Computed values

[PET-OMat-S (machine-learned potential)] NbMoN [P4/nmm, #129], (100) surface, film thickness 6.1 Å: surface energy σ = 2.58 J m-2
[HSE] Cu2GeSSe2 [Imm2, #44], (010) surface, film thickness 11.5 Å (remark: doubtful: it includes the strain energy of another functional's geometry): surface energy σ = 0.19 J m-2
[HSE03] CsCl2 [C2/m, #12], (010) surface, film thickness 11.8 Å (remark: doubtful: it includes the strain energy of another functional's geometry): surface energy σ = 0.25 J m-2
[MACE-MPA-0 (machine-learned potential)] Pb2STe [R3m], (11-20) surface, 12.8 Å film: surface energy σ = 0.19 J m-2
[GGA-PBEsol] Hf3Sb [I-4, #82], (110) surface, film thickness 15.7 Å: surface energy σ = 1.59 J m-2
[r²SCAN] La3GaO [C2/m, #12], (110) surface, film thickness 12.4 Å: surface energy σ = 0.86 J m-2
[SevenNet-l3i5 (machine-learned potential)] CaTiF6 (calcium hexafluorotitanate) [C2/m, #12], (100) surface, film thickness 8.2 Å: surface energy σ = 0.28 J m-2
[PET-OMat-S (machine-learned potential)] Pt7Sn3 [C2/m, #12], (100) surface, film thickness 7.6 Å: surface energy σ = 0.80 J m-2
[GGA-PBEsol] InAlSb2 [R3m, #160], (11-20) surface, film thickness 6.7 Å: surface energy σ = 0.54 J m-2
[PET-MAD-S 1.6 (machine-learned potential)] BaZn2Al5 [Immm, #71], (100) surface, film thickness 4.2 Å: surface energy σ = 0.72 J m-2
[GGA-PBEsol] PtNi2CuAl4 [P4mm, #99], (110) surface, film thickness 10.3 Å: surface energy σ = 1.47 J m-2
[r²SCAN] Mg2Au4AgAl [R-3m, #166], (11-20) surface, film thickness 4.5 Å: surface energy σ = 0.91 J m-2
[MS0] Cd4SSe3 [C2/m, #12], (010) surface, film thickness 9.8 Å (remark: doubtful: it includes the strain energy of another functional's geometry): surface energy σ = 0.57 J m-2
[HSE] Hf2CrSi2 [P4/mbm, #127], (100) surface, film thickness 16.0 Å (remark: doubtful: it includes the strain energy of another functional's geometry): surface energy σ = 1.44 J m-2
[GGA-PBEsol] Fe4Co [Fmmm], (010) surface, 5.9 Å film: surface energy σ = 2.82 J m-2
[r²SCAN] ScSeS [P21, #4], (100) surface, film thickness 3.7 Å (remark: doubtful: differences from other cells or methods may come from unequal k-meshes, smearings or other settings): surface energy σ = 0.52 J m-2